DFT results

crystal	space group	case	theory	remark	E_surf [J/m2]
(100) tetragonal MnPt₇Ge₂ surface	#139	3.9 Å thick	r²SCAN	-	1.75
(100) orthorhombic Ag₃Sn surface	-	9.6 Å thick	r²SCAN	-	0.68
(001) monoclinic Ru₅Rh surface	#12	8.5 Å thick	r2SCAN+rVV10	-	3.01
(100) tetragonal Au₄In surface	#87	13.2 Å thick	r²SCAN	doubtful: the cells may differ in a second way, such as a distortion that only some of them made, so their differences needn't come from the stated change	0.79
(112̄0) trigonal Ta₂Nb₂CN₃ surface	#164	4.6 Å thick	HSE06	doubtful: it includes the strain energy of another functional's geometry	2.69
(100) tetragonal TiAlN surface	#119	6.2 Å thick	rMS-RPBEl	doubtful: it includes the strain energy of another functional's geometry	0.98
AgAl5	P-3m1	(10-10) surface, 5.0 Å film	r2SCAN+SOC	-	0.90
(010) orthorhombic GaAlN₂ surface	#33	15.7 Å thick	PBEsol	-	2.15
(010) fergusonite samarium orthoniobate surface	-	5.5 Å thick	r²SCAN	-	1.13
Pb2CdS3	Imm2	(100) surface, 4.2 Å film	PET-MAD-S 1.6 (machine-learned potential)	-	0.23
(010) monoclinic K₂BaCd₂Te₄ surface	#12	6.9 Å thick	SevenNet-0 (machine-learned potential)	-	0.27
(001) orthorhombic Fe₂Ir surface	#63	10.1 Å thick	HSE06	not the ground state; doubtful: it includes the strain energy of another functional's geometry	1.09
(112̄0) trigonal SrMgIrO₆ surface	#149	10.4 Å thick	HSE06	doubtful: it includes the strain energy of another functional's geometry	-0.22
(112̄0) hexagonal Zn₂WMoN₄ surface	#187	7.2 Å thick	r²SCAN	-	2.70
(010) monoclinic Mg₃HfTi₂N₆ surface	#12	13.8 Å thick	PBEsol	-	2.54
(010) monoclinic Ag₂Zn₂TeO₆ surface	#12	9.2 Å thick	HSE06	-	0.53
(110) monoclinic CoCu₂ surface	#10	8.5 Å thick	HSE06	doubtful: it includes the strain energy of another functional's geometry	1.47
(010) orthorhombic Ag₇Zn₂Ga₂ surface	#44	5.9 Å thick	HSE06	doubtful: it includes the strain energy of another functional's geometry	0.74
(112̄0) hexagonal InGa₄Bi surface	#191	4.7 Å thick	r²SCAN	doubtful: it includes the strain energy of another functional's geometry	0.37
ZrHgS2	R-3m	(11-20) surface, 5.4 Å film	r²SCAN	-	0.73
(101) tetragonal IrCoGe₄ surface	#123	13.3 Å thick	HSE06	doubtful: it includes the strain energy of another functional's geometry	0.96
Sc2Al3Ge2	C2/m	(100) surface, 9.6 Å film	MACE-MPA-0 (machine-learned potential)	-	1.05
(001) orthorhombic calcium metaplumbate surface	-	5.7 Å thick	MS0	doubtful: it includes the strain energy of another functional's geometry	0.91
(100) tetragonal CaLa₂Pt₂ surface	#127	4.0 Å thick	r²SCAN	-	0.98